Computed values

Within RPBE//rev-vdW-DF2, H2 dissociation (H2* → 2 H*) on Ru(10-15) with 2.4 preadsorbed Cp ligands per nm² (slab cell with a surface area of 1.69 nm²) (remark: the search may have missed a lower arrangement of the layer; the clean surface's cell may differ in width) is found to have a transition-state energy relative to that on the clean surface, both referenced to the gas phase of 0.06 eV.